{"compound": "Ni3GeS4", "space_group": "C2", "system": "(111) surface, ending in 2 Ni over Ge, from the bulk band edges", "method": "DFT-r2SCAN", "valence band maximum below the vacuum level [eV]": 4.74}
{"compound": "MgTi₂O₂(PO₄)₂", "space_group": "P2₁/c", "system": "Er at the Mg position, in the growth environment that most promotes this defect", "method": "r2SCAN with HSE06 band edges", "remark": "further charges may be stable", "formation energy in the +1 charge state with the Fermi level at the valence band maximum [eV]": -2.06, "formation energy in the 0 charge state with the Fermi level at the valence band maximum [eV]": 1.84}
{"compound": "MnFeGe", "space_group": "P3̄m1", "system": "dilute Sb impurity", "method": "DFT-r2SCAN", "remark": "it replaces Ge; with a chemical potential of -0.2 eV for the replaced atom", "heat of solution ΔH_sol from the pure element [eV]": 0.59}
{"compound": "hexagonal La₂O₃", "space_group": "P3̄m1", "system": "complex formed by Zr at the La position and Ge at the La position", "method": "DFT-HSE06", "remark": "Ge_La–Zr_La(0) has rearranged away from the named sites; the host may rearrange around Ge_La–Zr_La(0)", "pair binding energy (Ge_La¹⁻ + Zr_La¹⁺ ⇌ (Ge_La-Zr_La)⁰, positive = bound) [eV]": 0.53}
{"compound": "CaLaAgTe3", "space_group": "P21/m", "system": "Y on Ca's site", "method": "DD-RSH-CAM", "(0/1+) CTL above the VBM [eV]": 1.35, "(0/1+) CTL below the CBM [eV]": 0.03}
{"compound": "MgHgTe₂", "space_group": "I4̄2d", "system": "antisite Hg on the Mg sublattice, in the growth environment that most promotes this defect", "method": "r2SCAN+rVV10 with HSE06 band edges", "formation energy in the +2 charge state with the Fermi level at the valence band maximum [eV]": 0.13, "formation energy in the +1 charge state with the Fermi level at the valence band maximum [eV]": 0.25, "formation energy in the 0 charge state with the Fermi level at the valence band maximum [eV]": -0.01, "formation energy in the -1 charge state with the Fermi level at the valence band maximum [eV]": 2.37}
{"compound": "BiIn2GaS6", "space_group": "P21/m", "system": "In vacancy, site 2e at 0.24 0.25 0.78, in the growth that favours it most", "method": "r2SCAN+rVV10 with HSE06 band edges", "formation energy for E_F in the middle of the band gap [eV]": 1.85}
{"compound": "MgIr₃Ga₂(100) surface", "space_group": "P4/mmm", "system": "outermost layer a half layer of MgGa₂, subsurface 3 Ir", "method": "DFT-r2SCAN", "perpendicular relaxation of the outermost magnesium atoms away from the slab's central plane [Å]": -0.11, "perpendicular relaxation of the outermost gallium atoms away from the slab's central plane [Å]": -0.29}
{"compound": "AgMg₂InTe₄", "space_group": "I4̄2m", "system": "In vacancy", "method": "DFT-HSE06", "(2-/0) CTL above the VBM [eV]": 1.20, "(2-/0) CTL below the CBM [eV]": 0.85, "(3-/2-) CTL above the VBM [eV]": 1.54, "(3-/2-) CTL below the CBM [eV]": 0.51}
{"compound": "PbSe₁₋ₓSₓ (x = 0.244)", "space_group": "Fm3̄m", "system": "disordered solid solution", "method": "r2SCAN+rVV10", "mean atomic volume [A^3/atom]": 28.3}
{"compound": "Tl₄Nb₂S₁₁(001) surface", "space_group": "P1̄", "system": "outermost layer Tl, subsurface S, from the bulk band edges", "method": "DFT-HSE06", "valence band maximum below the vacuum level [eV]": 5.39}
{"compound": "Cu₂V₆O₁₅(011) surface", "space_group": "P1̄", "system": "outermost layer 2 O, subsurface 2 Cu", "method": "DFT-r2SCAN", "work function [eV]": 5.50}
{"compound": "YCoO₃", "space_group": "Pnma", "system": "Co interstitial", "method": "r2SCAN with HSE06 band edges", "remark": "further charges may be stable", "zero-phonon line for hole capture in charge state +1 [eV]": 2.19, "lattice relaxation energy for hole capture by the +1 charge state [eV]": 0.39, "mean phonon energy E_ph for capture of a hole by the +1 charge state [meV]": 57, "lower-bound Huang-Rhys factor for capture of a hole by the defect with charge +1": 6.8, "classical barrier ΔE_b for non-radiative hole capture in the +1 charge state [eV]": 2.08, "peak emission energy E_em for hole capture at charge +1 (if radiative) [eV]": 1.80}
{"compound": "zinc-blende CdTe", "system": "Cl at the Te position", "method": "r2SCAN+rVV10 with HSE06 band edges", "remark": "further charges may be stable", "(0/1+) CTL above the VBM [eV]": 1.56, "(0/1+) CTL below the CBM [eV]": 0.01, "observed": "CdTe (F-43m): defect level below the conduction band = 0.014 eV (for Cl, donor on Te site); CdTe (zinc blende, F-43m): defect level below the conduction band = 0.014 eV (for Cl, donor, Cl on Te site, charge state +)"}
{"compound": "Ba₂SnS₃F₂(011) surface", "space_group": "Pnma", "system": "outermost layer Ba, subsurface S, from the bulk band edges", "method": "DFT-HSE06", "valence band maximum below the vacuum level [eV]": 5.61}
{"compound": "Mg5CdS6", "space_group": "C2/m", "system": "self-trapped electron", "method": "DFT-r2SCAN", "remark": "no self-trapped carrier was found", "self-trapping energy E_ST [eV]": 0.00}